First-principles data

- orthorhombic Mg8Ag2In (Imm2): GGA-PBEsol near-Fermi-level density of states (DOS, window half-width ≈ 0.4 eV) 0.341 states/eV per atom
- delafossite LaCuO2 (R-3m), Cr substituting for Cu, 1 in 8: PBEsol+DMFT largest paramagnetic-state d-shell local moment at long times 4.670 Bohr magnetons, largest instantaneous d-electron local moment 4.706 Bohr magnetons
- (11-20)-oriented rhombohedral RuIr3 surface (R-3m), 4.0-Å-thick slab: GGA-PBEsol near-Fermi-level density of states (DOS, window half-width ≈ 0.2 eV) 1.143 states/eV per atom
- (0 1 0)-oriented wolframite-type gallium tantalate surface (P2/c), 11.2-Å-thick slab: HSE06 hybrid DFT theoretical minimum direct energy gap 4.880 eV